Simulation summary

Gd5In3O (I4/mcm)
functional: r²SCAN
magnetic moment: 0.00 μB/atom

Y2CoSn2 (C2/m)
functional: r²SCAN
magnetic moment: 0.00 μB/atom